CaSrSi (No. 62) (temperature: 900, doping: 20) was studied in a constant relaxation time in r²SCAN with spin-orbit coupling, where its Seebeck coefficient at 900 K and an electron concentration of 10²⁰ cm⁻³ in the constant relaxation time approximation equals -182 uV/K and its p-type Seebeck coefficient S (CRTA, p = 10²⁰ cm⁻³, T = 900 K) equals 336 uV/K.